Calculated properties

Crystal  Space group  Case  Method  Remark  Result
(10-10)-oriented CdCa2O3 surface  P-3m1, trigonal  8.8-Å-thick slab  DFT (LDA)  -  calculated E_gap 0.99 eV
CoMnVSi  F-43m, cubic  Nb_V, 1 of 8 replaced  DFT-r2SCAN  doubtful  DOS near EF (about ±0.4 eV) 0.472 states/eV per atom; spin polarization near EF 95.56 %; total spin magnetic moment of the cell 8 μ_B; maximum atom-resolved spin moment 1.052 μ_B